DFT results

When Pb$_2$K$_5$F$_{13}$ (space group #12) is calculated with DFT-r2SCAN, the hole effective mass along the b axis is 7.1 m_e.